According to GGA-PBEsol, CdPb5S2Se4 (space group P1) has a calculated bandgap of 0.37 eV. At the HSE12s level, Ba3LaAu4 (space group P4/mmm) shows a calculated bandgap of 0.00 eV. At the HSEsol level, Pt2S3Se3Ti (space group P3m1) (+1.6% biaxial strain parallel to (0001), zero out-of-plane strain) shows a calculated bandgap of 0.84 eV. At the HSE level, BrMgSbTe2 (space group C2/m) (keeping the MgSbTe2I lattice) shows a calculated bandgap of 1.71 eV. At the vdW-DF2 level, Ba2Al2O5 (space group P4/mmm) (at 5 GPa) shows a calculated bandgap of 1.30 eV. According to HSE12s, Ge2IrNi2Ti (space group P4mm) has a calculated bandgap of 0.00 eV. According to HSE, CdSTe2Zn2 (space group C222) (-1% (001) biaxial strain) has a calculated bandgap of 0.65 eV. At the HSE level, Ag5BaMgP2 (space group P4/mmm) shows a calculated bandgap of 0.00 eV. According to HSE03, BaMg2Au2 (space group I4/mmm) (+1.5% uniaxial strain along [001]) has a calculated bandgap of 0.00 eV. At the HSE level, AgCu2Fe (space group I-4m2) shows a calculated bandgap of 0.00 eV. At the HSE12 level, AsSSc (space group P4/nmm) shows a calculated bandgap of 0.00 eV. At the r²SCAN+rVV10 level, S6Se4Sn3Ta2 (space group P3m1) (under 1 GPa) shows a calculated bandgap of 0.00 eV.